First-principles data

SiGe [F-43m], recoiling Si atom, bonded to 4 Ge, 144-atom cell at 0 K, kicked along [-1 1 0.2], 43° from pointing at a bonded neighbour, on a line that passes 0.5 Å from the Si atom 3.9 Å ahead, one trajectory after a recoil of 11.9 eV by r²SCAN molecular dynamics => recoil atom displacement after 36.31 fs 2.43 angstrom, recoil atom displacement after 55.95 fs 3.22 angstrom, recoil atom displacement after 83.05 fs 3.76 angstrom, recoil atom displacement after 122.8 fs 4.25 angstrom, recoil atom displacement after 187.38 fs 5.02 angstrom, recoil atom displacement after 276.81 fs 4.90 angstrom
AlN [P63mc], recoiling N atom, wurtzite structure, bonded to 4 Al, 192-atom cell at 0 K, kicked about 3° off [11-20], 38° from pointing at a bonded neighbour, on a line that passes 0.2 Å from the N atom 3.1 Å ahead, one trajectory after a recoil of 20.6 eV by r²SCAN molecular dynamics => recoil atom displacement after 26.7 fs 2.75 angstrom, recoil atom displacement after 40.75 fs 3.32 angstrom, recoil atom displacement after 58.26 fs 3.65 angstrom, recoil atom displacement after 88.86 fs 3.50 angstrom, recoil atom displacement after 129.65 fs 3.23 angstrom, recoil atom displacement after 194.29 fs 3.50 angstrom
N2OSi2, recoiling O atom, sinoite-type, a > b > c, coordinated by 2 Si, 200-atom cell, T = 0 K, initial velocity along [-0.25 0.08 -1], 75° from a bond vector toward a neighbor, aimed to miss the Si atom 4.8 Å ahead by 0.5 Å, one run at a recoil energy of 10.9 eV by r²SCAN molecular dynamics => recoil atom displacement after 28.46 fs 2.09 angstrom, recoil atom displacement after 43.97 fs 2.42 angstrom, recoil atom displacement after 61.51 fs 2.53 angstrom, recoil atom displacement after 93.09 fs 2.55 angstrom, recoil atom displacement after 138.7 fs 2.32 angstrom, recoil atom displacement after 208.87 fs 2.23 angstrom
HfO2, recoiling O atom, monoclinic baddeleyite structure, axes a < b < c, β = 99°, bonded to 4 Hf, 192-atom cell at 0 K, kicked along [1 0.07 0.37], 61° from pointing at a bonded neighbour, on a line that passes 0.9 Å from the O atom 2.8 Å ahead, one trajectory after a recoil of 27.1 eV by r²SCAN molecular dynamics => recoil atom displacement after 311.8 fs 3.49 angstrom, recoil atom displacement after 469.3 fs 3.59 angstrom